Simulation summary

Calculations on a Sr-for-Bi substitution (Sr_{Bi}) in Bi2Si3O9 in P6_3/m, no. 176 (1/4 substitution) with r2SCAN meta-GGA yield a substitution energy of -2.39 eV.
With HSE03, we obtain for a TaWN2(11-20) slab in P3m1, no. 156 (film 7.5 angstroms in thickness) (remark: doubtful: the gap is so narrow that the bands may be crossed or inverted) a calculated smallest direct gap of 0.113 eV.
Calculations on a PtIn4(101) slab in P4/nbm, no. 125 (film 8.5 angstroms in thickness) with DFT-LDA yield a density of states within about 0.2 eV of the Fermi level of 0.504 states/eV per atom.
With WC, we obtain for a Mg4ZrZn5(110) slab in P4/mmm, no. 123 (film 4.5 angstroms in thickness) a work function of 3.66 eV.
Calculations on a TiTe(001) slab in Pnma, no. 62 (film 10.0 angstroms in thickness) with HSE06 hybrid DFT yield a calculated band gap of 0.00 eV.
With r2SCAN meta-GGA, we obtain for a Rb2LaOsO6(110) slab in Fm-3m, no. 225 (film 9.0 angstroms in thickness) a density of states within about 0.2 eV of the Fermi level of 0.434 states/eV per atom.
With r2SCAN meta-GGA, we obtain for LiTaCoAl in F-43m, no. 216 an electron effective mass of 3.20 m_e.
With TM, we obtain for Ga substituting for Au in CuAuSn in I4/mmm (1 in 10) a density of states within about 0.4 eV of the Fermi level of 0.316 states/eV per atom.
With EAM (force field), we obtain for Co3PtNi3 in P6_3/m, no. 176 a volume of 11.3 Å³/atom.
With DFT (PBEsol), we obtain for the (11-20) surface of Ru2CoNi2Al3 in R3m (8.2 Å film) a magnetic moment of 0.31 μB/atom.
With PET-OMat-S (machine-learned potential), we obtain for neutral Tc on the Cl site (Tc_{Cl}) in TcF2Cl2 in Cmmm, no. 65 (30-atom cell, μi = μi(pure element)) (remark: doubtful: it includes the strain energy of another functional's geometry) a formation energy of 3.45 eV.
Calculations on the (010) surface of BaCaC2O6 in P21/m (5.2 Å film) with MACE-MPA-0 (machine-learned potential) yield a surface energy of 0.83 J/m2.